Computed values

According to PBEsol, the band of the rock of CH3 bonded to O (6 modes per cell) at the reacting site before the step O-Hf(OMe)3* + H2S → O-Hf(OMe)2(SH)* + MeOH (earlier: Hf(OMe)4 monomer binds at O-H and loses OMe as MeOH) on OH-terminated α-cristobalite SiO2(101) with 4.9 single Si-OH groups per nm² (1.6 nm² supercell) (remark: such values missed their lab check in r2SCAN+rVV10) has an intensity-weighted average harmonic wavenumber of 1133 cm-1.